Calculated properties

| Formula | Case | Theory | Remark | Reaction enthalpy at 298 K [eV] |
|---|---|---|---|---|
| reaction 3/2 [Cu(Me-amd)]2(g) + 4 Al(CH3)3(g) → Cu3Al(s) + 3 Al(Me-amd)(CH3)2(g) + 6 CH3(g) | Me-amd: N,N'-dimethylacetamidinate | ωB97M(2) with measured sublimation enthalpies and rev-vdW-DF2's formation energy of the solid | the same calculation in ωB97M-V missed its lab check | 4.73 |
| deposition reaction Rh(CH2CHCH2)(CO)2 + 4 O2 → Rh + 5 CO2 + 5/2 H2 (solid Rh, all other species gaseous) | - | ωB97M(2) with measured sublimation enthalpies | the same calculation in ωB97M-V missed its lab check | -17.84 |
| overall reaction MoF6(g) + 4 SiH3N(CH3)2(g) = MoSi2(s) + 2 SiHF3(g) + 4 HN(CH3)2(g) + 3 H2(g) | - | ωB97M-V with measured sublimation enthalpies and rev-vdW-DF2's formation energy of the solid | this method missed its lab check | -9.06 |
| reaction Ni(acac)2(g) + CH3OH(g) → Ni(s) + 2 Hacac(g) + HCHO(g) | Hacac: acetylacetone (enol), acac: acetylacetonate | ωB97M(2) with measured sublimation enthalpies | the same calculation in ωB97M-V missed its lab check | 1.07 |
| reaction 3 Al(CH3CH(CH2)CH3)3(g) + Ni(CH2CHCH2)2(g) → NiAl(s) + 2 Al(CH3CH(CH2)CH3)2(CH2CHCH2)(g) + 5 CH3C(CH2)CH3(g) + 5/2 H2(g) | - | CCSD(T) with measured sublimation enthalpies and rev-vdW-DF2's formation energy of the solid | - | 1.43 |
| the reaction WF6(g) + 3/2 SiH4(g) → W(s) + 3/2 SiF4(g) + 3 H2(g) | - | ωB97M-V with measured sublimation enthalpies | this method missed its lab check | -6.28 |
| reaction MoCp2Cl2(g) + 5/4 H2O(g) → Mo(s) + 7/4 CpH(g) + 5/4 CO(g) + 2 HCl(g) | - | ωB97M-V with measured sublimation enthalpies | this method missed its lab check | 1.85 |
| overall reaction W(CO)6(g) + 2 SiH3N(CH3)2(g) = WSi2(s) + 2 HN(CH3)2(g) + 6 CO(g) + 2 H2(g) | - | CCSD(T) with measured sublimation enthalpies and rev-vdW-DF2's formation energy of the solid | - | 1.90 |
| reaction 2 Ru(Me-amd)2(CO)2(g) + 3 SiH4(g) → Ru2Si3(s) + 4 CH3NCCH2(g) + 4 HCN(g) + 4 CO(g) + 12 H2(g) | Me-amd: N,N'-dimethylacetamidinate | ωB97M-V with measured sublimation enthalpies and rev-vdW-DF2's formation energy of the solid | this method missed its lab check | 10.17 |
| reaction Co(acac)2(g) + 2 SiH2I2(g) → CoSi2(s) + 3/2 CH3CCC(CH3)O(g) + 5/2 CO(g) + 5/2 H2(g) + 4 HI(g) | acac: acetylacetonate | ωB97M-V with measured sublimation enthalpies and rev-vdW-DF2's formation energy of the solid | this method missed its lab check | 6.46 |
| reaction Ni(CH2CHCH2)2(g) + 2 SiH3N(CH3)2(g) → NiSi2(s) + CH3CHCH2(g) + 2 HN(CH3)2(g) + CH2CCH2(g) + 2 H2(g) | - | ωB97M(2) with measured sublimation enthalpies and rev-vdW-DF2's formation energy of the solid | the same calculation in ωB97M-V missed its lab check | 0.58 |
| the reaction CoCp(CO)2(g) + 5 HCOOH(g) → Co(s) + 12 CO(g) + 15/2 H2(g) | - | ωB97M(2) with measured sublimation enthalpies | the same calculation in ωB97M-V missed its lab check | 9.85 |